DFT results

monoclinic Hg1 Mg3 O2 S2 (C2) by r²SCAN => transverse speed of sound in a polycrystal 2.415 km/s, elastic Debye temperature 311.6 K
tetragonal Au3 Ba1 Si1 (I4mm), Zn(Au) (9-fold site), substitution level 1/15 by optB88-vdW (remark: doubtful: it includes the strain energy of another functional's geometry) => substitution energy 0.27 eV
monoclinic Ga4 S1 Se1 Te2 (Pm) by HSE12 (remark: doubtful: it includes the strain energy of another functional's geometry) => energy of mixing from Ga2TeS and Ga2TeSe in the P2/m structure 3.107 meV/atom
cubic Co1 Ga1 Mn1 Nb1 (F-43m) by GGA-PBEsol => density of states within about 0.2 eV of the Fermi level 0.271 states/eV per atom, mean Fermi velocity 1.716 10⁵ m/s, shear modulus (Hill average) 106.2 GPa, Young's modulus (Hill average) 275.4 GPa, elastic constant C11 352.3 GPa, elastic constant C12 162.6 GPa
tetragonal Au5 Ga1 Sr1 (I-4m2), (100) surface, 7.1 Å thick by HSE06 => calculated band gap 0.00 eV
trigonal Ba1 O6 Rh1 Te1 (P312), (11-20) surface, 5.2 Å thick by r²SCAN => net magnetic moment 0.11 μB/atom
Au (R-3m), neutral O interstitial, 27-atom cell by r²SCAN+D3(BJ) => largest shift of a host atom 0.441 Å
trigonal Al6 As5 N1 (P31m) by LDA => mean electron effective mass 0.13 m_e
tetragonal Co1 Pt2 (I4/mmm), (110) surface, 9.6 Å thick by MEAM (force field) => surface energy 2.30 J/m2
tetragonal Ag1 Sr2 Zn1 (P4/mmm), neutral Ag(i), 32 atoms/cell by N12 => density of states within about 0.4 eV of the Fermi level 0.694 states/eV per atom
rhombohedral C4 Nb1 Ta2 V1 (R3m) by PET-MAD-S 1.6 (machine-learned potential) (remark: without LO-TO splitting) => highest zone-center phonon frequency 646 cm-1
trigonal Mo5 Ta1 (P-3m1), (10-10) surface, 15.5 Å thick by MS0 => calculated band gap 0.00 eV
V2CrMn (Fm-3m), (110) surface, 6.1 Å film by r²SCAN => work function 4.90 eV
monoclinic Al2 Ga1 In1 S6 (C2/c), neutral V(In), 40 atoms/cell by LDA => calculated widest gap near the Fermi level 1.248 eV, calculated gap between filled and empty levels 0.000 eV
rhombohedral Ba8 Ir1 Sr6 (R-3) by r²SCAN+D3(BJ)-ATM => density of states within about 0.4 eV of the Fermi level 1.211 states/eV per atom
trigonal C2 Hf1 Si1 (P3m1), neutral Si(Hf) (site 3 of 4), relative to the pure elements, supercell of 48 atoms by HSE06 (remark: doubtful: it includes the strain energy of another functional's geometry) => formation energy 0.60 eV
orthorhombic Nb5 Pd1 Ru6 (Immm), (001) surface, 19.1 Å thick by vdW-DF2 (remark: doubtful: it includes the strain energy of another functional's geometry) => surface energy 1.89 J/m2
monoclinic As1 Cd6 S2 Se5 Zn2 (Pm), near configuration by PBEsol0 (remark: doubtful: the cells may be in different spin or electronic states, so their differences needn't come from the stated change) => calculated widest gap near the Fermi level 0.320 eV
monoclinic O3 Sr2 Zn1 (C2/c), Al(Zn), substitution level 1/4 by r²SCAN => lattice constant a 5.508 Å, lattice constant b 11.06 Å, lattice constant c 11.96 Å, mean distance from the doped site to its 4 nearest neighbours 1.771 Å, change in volume per atom 0.465 %
tetragonal Ga1 Mg4 Sn3 (P4/mmm), neutral V(Sn) (site 1 of 2), 32 atoms/cell by r²SCAN (remark: doubtful) => density of states within about 0.4 eV of the Fermi level 0.399 states/eV per atom
WTi2SiC4 (Pm), Ge substituting for C (next to 1 Si, 2 Ti and 1 W), 1 in 16 by r²SCAN => substitution energy 2.29 eV
triclinic Bi1 Nb1 O4 (P-1), Gd(Bi) (6-fold site), substitution level 1/4 by MACE-MPA-0+D3(BJ) (machine-learned potential) => substitution energy -5.72 eV
tetragonal Cr1 Si1 (P4/nmm) by HSE06 (remark: doubtful: it includes the strain energy of another functional's geometry) => formation energy 0.20 eV/atom; vs experimental value: Cr1 Si1 (P213): formation enthalpy = -15 kcal/mol (298 K)
orthorhombic Mo1 N3 Ta2 (Pmc21), (010) surface, 8.9 Å thick by WC => density of states within about 0.2 eV of the Fermi level 0.560 states/eV per atom
orthorhombic Ge1 La1 Pt2 (Pnma), (100) surface, 11.4 Å thick by optPBE-vdW => density of states within about 0.2 eV of the Fermi level 0.568 states/eV per atom
tetragonal Ba1 Bi1 Cu1 (I41md) by HSE06 (remark: doubtful: it includes the strain energy of another functional's geometry) => formation energy -0.69 eV/atom
tetragonal B2 N1 P1 (P-4m2), (100) surface, 10.1 Å thick by PBEsol+D3(BJ) (remark: doubtful: it includes the strain energy of another functional's geometry) => surface energy 1.89 J/m2
tetragonal Al1 O6 Ta2 (P42/mnm), (001) surface, 8.9 Å thick by PET-OMat-S (machine-learned potential) => surface energy 1.90 J/m2
orthorhombic Ga1 O1 (Immm), (010) surface, 6.0 Å thick by r²SCAN+D3(BJ) => surface energy 0.76 J/m2
low-cristobalite AlPO4, Zn(Al), substitution level 1/4 by r²SCAN => net spin moment of the cell 1 μB, largest spin moment on one atom 0.129 μB
L12 TaIr3, Pd(Ir), substitution level 1/24 by r²SCAN => density of states within about 0.4 eV of the Fermi level 0.348 states/eV per atom
monoclinic Mn1 Se3 V1 (Pm), neutral Vac(Se) (next to 3 Mn and 1 V), 30 atoms/cell by HSE06 (remark: doubtful: the cells may be in different spin or electronic states, so their differences needn't come from the stated change) => net spin moment of the cell 0.005 μB